First-principles data

Pt3Cu (#166), (11-20) face, film thickness 4.1 Å; DFT (PBEsol); workfunction 5.27 eV
PdNi2P (Cmcm), (010) surface, 8.3 Å film; DFT (r2SCAN); workfunction 4.70 eV